DFT results

Formula  Theory  Remark  Result
cubic FeNi3 (100)/rhombohedral AlF3 (01-12) interface  r²SCAN+rVV10  this method failed a lab check: work of separation  separation work 0.55 J m-2
cubic V3Si (100)/hexagonal Tm (10-11) interface  r²SCAN+rVV10  -  separation work 3.29 J m-2; shortest distance across the interface 2.84 Å; Φ(V3Si) − Φ(Tm) 1.06 eV
hexagonal WSe2 (0001)/tetragonal Bi2O2Se (112) interface  r²SCAN+rVV10  -  separation work 0.39 J m-2; shortest distance across the interface 3.36 Å; dipole potential step across the interface -0.02 eV
Pnma CaSnO3(010) on P-3m1 CaMg2Sb2(0001)  r²SCAN+rVV10  -  separation work 2.01 J m-2; shortest distance across the interface 1.97 Å; dipole potential step across the interface 0.14 eV
hexagonal Hf5Si3 (10-10)/L12 VRh3 (110) interface  r²SCAN+rVV10  -  separation work 5.93 J m-2; shortest distance across the interface 2.31 Å; Φ(Hf5Si3) − Φ(VRh3) 0.00 eV
orthorhombic LaGaO3 (001)/tetragonal CdZnTe2 (100) [zincblende (110)] interface  r²SCAN+rVV10  -  separation work 0.72 J m-2; shortest distance across the interface 1.95 Å; dipole potential step across the interface -0.62 eV
Au (001) on a MoSi-ended Mo3Si (001) substrate  r²SCAN+rVV10  -  ideal work of separation (W_sep) 2.98 J m-2; work of adhesion (limited to the metal's work of cohesion) 2.79 J m-2; contact angle θ 0 degrees; interfacial separation 2.13 Å
hexagonal MoSe2 (0001)/chalcopyrite CuBS2 (110) interface  r²SCAN+rVV10  -  separation work 0.28 J m-2; shortest distance across the interface 3.31 Å; dipole potential step across the interface 0.08 eV
tetragonal CoPt (100)/rhombohedral KYS2 (10-11) interface  r²SCAN+rVV10  this method failed a lab check: work of separation  separation work 1.32 J m-2
Chevrel-phase Mo3Te4 (01-12)/cubic PbS (110) interface  r²SCAN+rVV10  this method failed a lab check: work of separation  separation work 0.42 J m-2
AlB2-type YSi2 (10-11)/tetragonal WO3 (001) interface  r²SCAN+rVV10  this method failed a lab check: work of separation  separation work 1.39 J m-2
monoclinic InTaO4 (11-1)/monoclinic ZrO2 (11-1) interface  r²SCAN+rVV10  -  separation work 1.87 J m-2; shortest distance across the interface 2.03 Å; dipole potential step across the interface 0.25 eV
Cu (001) on an YB6 (111) substrate  r²SCAN+rVV10  -  ideal work of separation (W_sep) 2.43 J m-2; work of adhesion (limited to the metal's work of cohesion) 2.43 J m-2; contact angle θ 78 degrees; interfacial separation 1.53 Å
I41/amd Zr9S2(110) on Fm-3m PrH2(110)  r²SCAN+rVV10  -  separation work 2.09 J m-2; shortest distance across the interface 2.04 Å; Φ(Zr9S2) − Φ(PrH2) 1.65 eV
rhombohedral BaTiO3 (11-20)/tetragonal Bi2O2Se (103) interface  r²SCAN+rVV10  -  separation work 1.18 J m-2; shortest distance across the interface 1.85 Å; dipole potential step across the interface -0.14 eV
P-3m1 AgScSe2(10-10) on P21/c GeS2(001)  r²SCAN+rVV10  -  separation work 0.22 J m-2; shortest distance across the interface 3.09 Å; dipole potential step across the interface 0.52 eV